Simulation summary

RPBE//r²SCAN+rVV10 gives the ligand transfer F* + Hacac → acac* + HF, which hands acac to a top Al atom (originally bonded to 5 F) on amorphous AlF3 model (1.39 nm² cell) (remark: not checked against measurements; one site of one small amorphous model) a binding energy of the reactant on the surface before reaction (negative if bound) of -1.02 eV, an energy of the adsorbed product state with respect to the separated reactants of -0.23 eV and a net reaction energy including product desorption, relative to the separated reactants, for the lowest-energy surface form found of 0.07 eV.
HSE06-D3(BJ)//r²SCAN+rVV10 predicts that the reaction AsH3(g) → AsH2* + H* (dissociative adsorption; AsH2 goes to the Al atom and H to the N atom) at two bonded surface atoms (bare Al and bare N) on clean (10-10)-oriented AlN surface (1.23 nm² cell) (remark: not checked against measurements) has a reactant E_ad (negative for exothermic adsorption) of -1.15 eV and a ΔE_rxn (separated reactants → product) of -2.47 eV.
rev-vdW-DF2//r²SCAN+rVV10 gives the reaction O-Ge(OEt)3* + H2O → O-Ge(OH)(OEt)2* + EtOH (co-reactant's ligand exchange; following O-H* + Ge(OEt)4 → O-Ge(OEt)3* + EtOH; the grafted Ge is bonded to one O of the surface) on OH-terminated α-cristobalite SiO2(101) with 4.9 OH nm⁻² as single silanols (1.63 nm² cell) (remark: not checked against measurements) a reactant E_ad (negative for exothermic adsorption) of -0.72 eV, an energy of reaction ΔE_r (reactants and products both separated) of 0.38 eV, a reaction energy ΔE at the best site sampled, with reactants and products at infinite separation of 0.16 eV, a pre-desorption reaction energy E_rxn (vs. separated reactants) of -0.46 eV and a desorption energy E_des of the gaseous product of 0.84 eV.
r²SCAN+rVV10 gives the reaction H(g) + F* → HF(g) (abstraction by a radical) at a surface Si atom on otherwise hydrogen-covered 4H-SiC(11-20) (a neighbouring C bears H, 1.07 nm² cell) (remark: not checked against measurements) a pre-reaction adsorption energy, negative when bound of -0.07 eV, an E_rxn (separated products vs. separated reactants) of 0.75 eV, a pre-desorption reaction energy, from separated reactants to adsorbed products of 0.39 eV and an E_des of the gaseous product of 0.35 eV.
r²SCAN+rVV10 gives the reaction O-H* + AlMe3 → O-AlMe2* + CH4 (first ligand exchange) on Si0.5Ge0.5(100), with OH on each dimer's Si and H on its Ge, on alternate sides of the row (1.22 nm² cell) (remark: not checked against measurements; one random arrangement of the alloy) a pre-reaction adsorption energy, negative when bound of -1.41 eV, an E_rxn (separated products vs. separated reactants) of -2.17 eV, a pre-desorption reaction energy, from separated reactants to adsorbed products of -2.33 eV and an E_des of the gaseous product of 0.16 eV.
HSE06-D3(BJ)//r²SCAN+rVV10 predicts that the reaction O-H* + SiH3(NiPr2) → O-SiH3* + HNiPr2 (first ligand exchange) on (001) surface of monoclinic HfO2, hydroxylated with 7.6 bridging OH per nm² (1.06 nm² cell) (remark: not checked against measurements) has a reactant E_ad (negative for exothermic adsorption) of -1.26 eV and a reaction energy ΔE at the best site sampled, with reactants and products at infinite separation of -0.98 eV.
RPBE//r²SCAN+rVV10 predicts that the ligand transfer F* + AlH(CH3)2 → H* + AlF(CH3)2, which hands H to a top Li atom (originally bonded to 5 F) on LiF(100) surface (1.18 nm² cell) (remark: not checked against measurements) has a binding energy of the reactant on the surface before reaction (negative if bound) of -0.44 eV.
HSE06-D3(BJ)//r²SCAN+rVV10 predicts that the ligand transfer F* + AlCl(CH3)2 → Cl* + AlF(CH3)2, which hands Cl to a top Sc atom (originally bonded to 6 F) on sixfold-coordinated site on ScF3(100) (1.62 nm² cell) (remark: not checked against measurements) has a binding energy of the reactant on the surface before reaction (negative if bound) of -2.24 eV, a reaction energy at infinite separation of both reactants and products of -0.10 eV, an energy of the adsorbed product state with respect to the separated reactants of -2.58 eV and a desorption energy (E_des) of the gas-phase product of 2.48 eV.
RPBE//r²SCAN+rVV10 gives the etch step (*Ge)GeF3 + HCl(g) → *GeH + GeClF3(g) (HCl breaking the last Ge-Ge back bond; once the site has reacted with 2 F2) on F/Ge(100)-(2×1) with F-Ge-Ge-F dimers (1.28 nm² cell) (remark: not checked against measurements) an initial-state adsorption energy E_ad (negative for binding) of 0.23 eV and an energy of the separated products relative to the separated reactants for the best site found of -0.69 eV.
HSE06-D3(BJ)//r²SCAN+rVV10 predicts that the etch step NF3(g) → F (on 1 Si) + NF2 (on 1 Si) (NF3 breaking its N-F bond) on bare Si(111), with adatoms and rest atoms (2×2) (1.54 nm² cell) (remark: not checked against measurements) has a binding energy of the reactant on the surface before reaction (negative if bound) of -0.16 eV and a ΔE from the separated reactants to the product of -4.96 eV.
rev-vdW-DF2//r²SCAN+rVV10 gives the reaction GaMe3 → GaMe2* + Me* (dissociative adsorption) on clean wurtzite ZnO(10-10) surface (1.34 nm² cell) (remark: not checked against measurements) a pre-reaction adsorption energy, negative when bound of -1.48 eV and a ΔE_rxn from the separated reactants to the product of -1.55 eV.
HSE06-D3(BJ)//r²SCAN+rVV10 predicts that the reaction AsH2C(CH3)3(g) + CH3* → AsHC(CH3)3* + CH4(g) (exchange with a surface group; the molecule's H atom bonds to the surface group's C atom, and the rest of the molecule stays on the surface) at a surface In atom on otherwise uncovered (110) surface of InSb (a neighbouring Sb bears H, 1.80 nm² cell) (remark: not checked against measurements) has a pre-reaction adsorption energy, negative when bound of -1.18 eV, an E_rxn (separated products vs. separated reactants) of -1.17 eV, a pre-desorption reaction energy, from separated reactants to adsorbed products of -1.45 eV and an E_des of the gaseous product of 0.28 eV.
ωB97M-V//r²SCAN+rVV10 predicts that the ligand transfer F* + Hacac → acac* + HF, which hands acac to a top Si atom (originally bonded to 3 N and 1 F) on β-Si3N4(0001) facet functionalized with F at 6.0/nm² and NH at 6.0/nm² (1.50 nm² cell) (remark: not checked against measurements) has a binding energy of the reactant on the surface before reaction (negative if bound) of -0.58 eV, a reaction energy at infinite separation of both reactants and products of 0.42 eV, an energy of the adsorbed product state with respect to the separated reactants of 0.22 eV and a desorption energy (E_des) of the gas-phase product of 0.19 eV.
RPBE//r²SCAN+rVV10 predicts that the reaction SiH2(NHtBu)2 → SiH2(NHtBu)* + NHtBu* (dissociative adsorption) on bare α-Al2O3(0001) (1.37 nm² cell) (remark: not checked against measurements; includes a rearrangement of the surface; that state lies past the path's highest saddle) has a reactant E_ad (negative for exothermic adsorption) of -1.27 eV.
rev-vdW-DF2//r²SCAN+rVV10 predicts that the reaction Ga(CH3)3(g) + H* → Ga(CH3)2* + CH4(g) (exchange with a surface group; the molecule's C atom bonds to the surface group's H atom, and the rest of the molecule stays on the surface) at a surface N adatom on InN(0001)-2×2, N adatom structure, H-covered (1.30 nm² cell) (remark: not checked against measurements) has a pre-reaction adsorption energy, negative when bound of -0.51 eV, an E_rxn (separated products vs. separated reactants) of -0.86 eV, a pre-desorption reaction energy, from separated reactants to adsorbed products of -1.05 eV and an E_des of the gaseous product of 0.19 eV.
rev-vdW-DF2//r²SCAN+rVV10 gives the reaction Te(C2H5)2(g) → TeC2H5* + C2H5* (dissociative adsorption; TeC2H5 goes to the As atom and C2H5 to the Al atom) at two bonded surface atoms (bare Al and bare As) on clean (110)-oriented AlAs surface (1.36 nm² cell) (remark: not checked against measurements) a reactant E_ad (negative for exothermic adsorption) of -1.46 eV and a ΔE_rxn (separated reactants → product) of -1.56 eV.
RPBE//r²SCAN+rVV10 predicts that the ligand transfer F* + SiF2Cl2 → Cl* + SiF3Cl, which hands Cl to a top La atom (originally bonded to 9 F) on LaF3(0001) surface (1.33 nm² cell) (remark: not checked against measurements) has a binding energy of the reactant on the surface before reaction (negative if bound) of 0.42 eV.
RPBE//r²SCAN+rVV10 gives the ligand transfer F* + AlCl2(CH3) → Cl* + AlFCl(CH3), which hands Cl to a top Mg atom (originally bonded to 5 F) on MgF2(110) surface (1.58 nm² cell) (remark: not checked against measurements) a binding energy of the reactant on the surface before reaction (negative if bound) of -0.80 eV.
r²SCAN+rVV10 predicts that the etch step SF4(g) → F (on 2 In) + SF3 (on 1 O) (SF4 breaking its S-F bond) on pristine bixbyite In2O3(111) (1.78 nm² cell) (remark: not checked against measurements) has an initial-state adsorption energy E_ad (negative for binding) of -0.80 eV and a reaction energy ΔE_r (product relative to isolated reactants) of -2.01 eV.
HSE06-D3(BJ)//r²SCAN+rVV10 gives the reaction O-H* + Sn(NEtMe)4 → O-Sn(NEtMe)3* + HNEtMe (first ligand exchange) on hydroxylated rutile SnO2(110) with 4.7 terminal and 4.7 bridging OH groups per nm² (1.29 nm² cell) (remark: not checked against measurements; other bonds change too; sensitive to the slab's thickness) a pre-reaction adsorption energy, negative when bound of -1.13 eV, an E_rxn (separated products vs. separated reactants) of -1.08 eV, a pre-desorption reaction energy, from separated reactants to adsorbed products of -1.97 eV and an E_des of the gaseous product of 0.89 eV.
RPBE//r²SCAN+rVV10 gives the ligand transfer Cl* + Al(CH3)3 → CH3* + AlCl(CH3)2, which hands CH3 to a top Ga atom (originally bonded to 3 N and 2 Cl) on GaN(0001) with 3 Cl per 4 outermost Ga atoms (1.05 nm² cell) (remark: not checked against measurements; the polar slab has an unscreened field) a binding energy of the reactant on the surface before reaction (negative if bound) of 0.90 eV and an energy of the adsorbed product state with respect to the separated reactants of 0.49 eV.
r²SCAN+rVV10 gives the etch step SF4(g) → F (on 1 Zr) + SF3 (on 1 O and 2 Zr) (SF4 breaking its S-F bond) on clean m-ZrO2 (-111) surface (1.33 nm² cell) (remark: not checked against measurements) an initial-state adsorption energy E_ad (negative for binding) of -0.94 eV and a reaction energy ΔE_r (product relative to isolated reactants) of -3.06 eV.
HSE06-D3(BJ)//r²SCAN+rVV10 gives the reaction SiH3CH3(g) + H* → SiH2CH3* + H2(g) (exchange with a surface group; the two bonds swap partners) at a surface Sn atom next to Ge on H/Ge(001)-(2×1) (2.56 nm² cell) (remark: not checked against measurements) a pre-reaction adsorption energy, negative when bound of -0.36 eV, an E_rxn (separated products vs. separated reactants) of -0.51 eV, a pre-desorption reaction energy, from separated reactants to adsorbed products of -0.54 eV and an E_des of the gaseous product of 0.03 eV.
HSE06-D3(BJ)//r²SCAN+rVV10 predicts that the reaction O-H* + GaEt3 → O-GaEt2* + C2H6 (first ligand exchange) on a-InGaZnO4 slab with a surface OH concentration of 6.9 per nm² (1.16 nm² cell) (remark: not checked against measurements; one patch of a glass that a learned potential made) has a reactant E_ad (negative for exothermic adsorption) of -1.55 eV, an energy of reaction ΔE_r (reactants and products both separated) of -2.27 eV, a reaction energy ΔE at the best site sampled, with reactants and products at infinite separation of -2.32 eV, a pre-desorption reaction energy E_rxn (vs. separated reactants) of -2.61 eV and a desorption energy E_des of the gaseous product of 0.34 eV.